DFT results

CaGaGeH [P3m1] by DFT-PBEsol -> shear modulus (Hill average) 42.86 GPa, Young's modulus (Hill average) 102.4 GPa, elastic constant C11 149.9 GPa, elastic constant C12 41.44 GPa, elastic constant C13 22.58 GPa